Formula & Symmetry & System & Method & Volume per atom [A^3/atom] \\
\hline
Cr3SnO8 & C2/m, #12 & biaxial ε∥ = +2.25%, (001) plane & MACE-MPA-0 (machine-learned potential) & 10.9 \\
InAl2N3 & Cm, #8 & biaxial ε∥ = +3%, (010) plane & SevenNet-l3i5 (machine-learned potential) & 12.8 \\